clean W(110) surface, surface W atom (bonded to 10 W, and to O and Cl of the adsorbate; 0.1 Å above the adsorbate-free surface's top heavy atom) beside intact adsorbed MoO2Cl2, coverage 0.88 per nm²; r2SCAN ΔSCF on r2SCAN+rVV10 geometries (remark: its lab check passed, but had no case like this; partly dissociated, with a bond stretched by over 18%; at best metastable, as a reacted form is lower); binding energy E_b of the tungsten 4f7/2 level with respect to the Fermi energy after calibration to one experimental line: 31.69 eV; binding energy offset of the tungsten 4f7/2 photoemission peak from the substrate's own peak: 0.30 eV; W 4f7/2 core-level shift excluding final-state screening, relative to the same line of the substrate: 0.47 eV; final-state contribution to the W 4f7/2 core-level shift relative to the substrate peak: -0.17 eV